Calculated properties

α-cristobalite SiO$_{2}$(101) surface with 4.9 single silanol groups/nm², reaction O-AlEt2* + H2 → O-AlHEt* + C2H6 (co-reactant's ligand exchange; following O-H* + AlEt3 → O-AlEt2* + C2H6; the grafted Al is bonded to one O and one OH of the surface), A$_{cell}$ = 1.63 nm²; transition-state theory on HSE06-D3(BJ)//r2SCAN+rVV10 with a CCSD(T) cluster correction (remark: r2SCAN+rVV10 missed its lab check on barriers); log10 of the pseudo-first-order rate constant (s⁻¹) for reaction of a free site with the gas at 1 Torr and 100 °C: -19.4; log10 of the pseudo-first-order rate constant (s⁻¹) for reaction of a free site with the gas at 1 Torr and 200 °C: -14.2; log10 of the pseudo-first-order rate constant (s⁻¹) for reaction of a free site with the gas at 1 Torr and 300 °C: -10.8; log10 of the pseudo-first-order rate constant (s⁻¹) for reaction of a free site with the gas at 1 Torr and 400 °C: -8.5
sinoite (disilicon dinitride oxide), Ni dopant on a Si site (NiSi), charge 0, spin 2, about C1 symmetry, nucleus: N with 2 Si at 1.69 Å and 1 Ni at 1.85 Å, 1.85 Å from the atom with the most spin; HSE06 hybrid DFT; ¹⁴N isotropic hyperfine coupling constant: 10.1 MHz; nitrogen-14 anisotropic hyperfine parameter (A∥ − a)/2: -1.87 MHz; ¹⁴N quadrupole coupling constant e²qQ/h: -1.18 MHz; EFG asymmetry parameter η: 0.20; net spin within the atom's Voronoi cell: 0.277 electrons; l = 0 projected spin population in the atom's PAW sphere: 0.016 electrons
monoclinic zirconium(IV) oxide, C–Ga defect pair (CO–GaZr), charge +2, spin 1/2, on the O site with 3 Zr at a mean 2.09 Å, about C1 symmetry, nucleus: Zr with 7 O at 2.05 to 2.30 Å, 3.47 Å from the atom with the most spin; HSE06 hybrid DFT; ⁹¹Zr nuclear quadrupole coupling constant (NQCC): -44.3 MHz; EFG asymmetry parameter η: 0.24; net spin within the atom's Voronoi cell: 0.011 electrons; l = 0 projected spin population in the atom's PAW sphere: 0.003 electrons; site-projected net spin of p character (PAW sphere): 0.001 electrons; atomic d spin population ρ$_{d}$ (PAW sphere): 0.008 electrons
polar orthorhombic hafnium(IV) oxide (space group Pca2$_{1}$), Al–Al defect pair (AlHf–AlHf), charge -1, spin 1/2, about C1 symmetry, nucleus: Hf with 7 O at 2.03 to 2.30 Å, 2.2 Å from the atom with the most spin; r2SCAN on HSE06 geometries (remark: this charge is never the stable one; the electron may be partly the host's own; the isotropic part lacks core polarization); isotropic component of the ¹⁷⁷Hf hyperfine tensor: -11.4 MHz; ¹⁷⁷Hf dipolar HFC A$_{dip}$ (A∥ = A$_{iso}$ + 2A_dip): -0.36 MHz
NH-terminated TiN(111) (1 ML of NH on the sites of the next N layer), C atom (in C9H21O3Ti; bonded to 3 H and C; one of 6 alike) of the adsorbed product of the step N-H* + Ti(OiPr)4 → N-Ti(OiPr)3* + iPrOH, 1.08 nm⁻² coverage; r2SCAN ΔSCF on r2SCAN+rVV10 geometries (remark: its lab check passed, but had no case like this; an idealized termination; the product may have lower forms; the hole is probably overscreened in this small cell); binding energy of the C 1s photoemission line (zero at the Fermi level, calibrated using one measured line): 286.30 eV
N$_{2}$H$_{4}$ on Ru(0001) with 1.9 chd nm⁻² preadsorbed, 1.59 nm² cell, chd: 1,3-cyclohexadiene; rev-vdW-DF2; minimum adsorbate–surface N–Ru distance: 2.20 Å; N–H bond length in the adsorbate: 1.03 Å; N–N bond distance in the adsorbate: 1.47 Å
dissociation of adsorbed CH$_{3}$OH into adsorbed CH$_{3}$O and H on I-precovered Mo(110) (6.2 I atoms per nm²), slab cell with a surface area of 1.12 nm²; optB88-vdW//rev-vdW-DF2 (remark: the same calculation in rev-vdW-DF2 missed its lab check on clean surfaces' barriers); activation barrier relative to the adsorbed reactant: 0.42 eV; reverse activation energy relative to the separately adsorbed products: 1.79 eV; transition-state energy relative to that on the clean surface, both referenced to the gas phase: 0.43 eV
GaF$_{3}$(01$\bar{1}$2) slab at its fivefold-coordinated site, ligand transfer F* + BBr3 → Br* + BFBr2, which hands Br to a top Ga atom (originally bonded to 5 F), 2.01 nm² slab cell; rev-vdW-DF2//r2SCAN+rVV10 (remark: r2SCAN+rVV10 missed its lab check on barriers; a lower path may exist; a more strongly bound state lies off this path; the saddle may be that of another motion); overall barrier height with desorption, max(E$_{j}$ − E$_{i}$) for state j after state i: 0.14 eV
a-GaZnO (Ga:Zn = 5:1), O atom (neighbours Ga at 1.85 Å (which has 4 O), Ga at 1.92 Å (5 O), Zn at 2.02 Å (4 O)), pristine structure from quench run 8, 1 eV line broadening, absolute energy scale set by the measured peak of ZnO; r2SCAN with half a core hole (remark: not checked against measurements; a learned potential made the glass); cross section at the 1st of 3 maxima in the O K-edge NEXAFS spectrum: 1.23 Mb; O K-edge XAS peak cross-section (peak 2 of 3): 0.93 Mb; O K-edge XANES peak cross-section (peak 3 of 3): 0.96 Mb
OH⁻-induced Si–H bond rupture in Si(SiH$_{3}$)$_{2}$(OH)-H (a molecular model of silicon) in aqueous media, 3 additional explicit water molecules, 1 M etchant, associative mechanism; ωB97M-V/C-PCM//B3LYP-D4 (remark: this method missed its lab check; in ωB97M-V/SMD it lies below a neighboring minimum, so is no barrier from that side); G$_{rel}$ of the 3rd TS (H transfer, T = 25 °C, zero at separated reactants): 18.7 kJ/mol
hydrogenated amorphous silicon (a-Si:H) containing 10% hydrogen (H$_{12}$Si$_{108}$ supercell), reaction Si-Si + HBr → Si-Br + H-Si of one molecule with one Si-Si bond, at one 2.43 Å bond selected for its low-energy transition state, attacked Si coordinated to 4 Si, leaving Si to 4 Si at 94°, 104° and 126° to that bond; r2SCAN+rVV10 (remark: a learned potential made the glass; some cells of the glass have a lower form); ΔZPE of the pre-reaction complex (vs. free molecule + bare glass): 0.02 eV; ΔE$_{ZPE}$ at the TS (vs. free gas + empty glass): -0.05 eV
β-Si3N4(0001) with 6.0 NH2 and 6.0 NH per nm², gain peak (mostly the N-H stretch of hydrogen-bonded NH2 bonded to Si; the lower in wavenumber of 2 such) in the infrared difference spectrum (after less before, reacting groups only, field normal to the surface, 20 cm-1 line width) of the step N-HfCl(NH2)2* + NH3 → N-Hf(NH2)3* + HCl (earlier: HfCl4 binds at N-H and loses Cl as HCl, then NH3 replaces the grafted group's Cl with NH2, releasing HCl (twice)), 1.5 nm² cell; r2SCAN+rVV10 (remark: such values missed their lab check in r2SCAN+rVV10; the product may have lower forms); harmonic frequency: 3232 cm^-1
titanium carbosilicide (Ti$_{3}$SiC$_{2}$) (space group P6$_{3}$/mmc), migration of the Li interstitial; r2SCAN meta-GGA (remark: not checked against measurements); migration energy in the (001) plane: 0.30 eV; upper bound on the migration barrier for three-dimensional diffusion: 4.27 eV; solution energy at the highest saddle point, relative to bulk Li: 1.57 eV
amorphous multicomponent oxide with In, Ga and Zn cations in a mole ratio of 1:2:1, O atom (neighbours Ga at 1.85 Å (which has 4 O), Ga at 2.08 Å (5 O), In at 2.12 Å (5 O); 2.16 Å from the defect) at an O vacancy (charge +2; the missing O was bonded to 1 In and 3 Ga; nearest metals In at 2.0 Å, Ga at 2.3 Å, Ga at 2.3 Å, Ga at 2.6 Å and Ga at 3.4 Å), broadened by 1 eV, energy scale aligned to the experimental peak of ZnO; LAK with a full core hole on r2SCAN geometries (remark: such values missed their lab check; a learned potential made the glass; includes a lasting rearrangement of the glass); oxygen K-edge photoabsorption onset (defined by σ reaching 0.25 Mb): 531.44 eV; spectral centroid E$_{c}$ of the oxygen K-edge absorption in the range 528 to 548 eV: 538.41 eV; O K-edge NEXAFS peak position (1st of 3): 534.2 eV; O K-edge XAS peak position (peak 2 of 3): 537.5 eV; O K-edge photoabsorption peak location (no. 3 of 3): 546.7 eV
free-standing rock-salt (Fm-3m) ZnO(100) slab with 8 cation layers, (2×2) surface cell of 36 Å², 4 H$_{2}$O adsorbed per side; LDA on r2SCAN+rVV10 geometries (remark: not checked against measurements); energy with respect to bulk wurtzite (P63mc) and gas-phase H$_{2}$O at 0 K: 56.8 meV per cation; parent-phase energy above bulk wurtzite (P63mc): 216.6 meV per cation
(111) facet of BaF$_{2}$, reaction Ba(C2H5)2* → Ba vacancy + Ba(C2H5)2(g) at a top Ba atom (originally bonded to 7 F), 1.48 nm² slab cell; r2SCAN+rVV10 (remark: not checked against measurements); desorption energy of the volatile etch product: 5.32 eV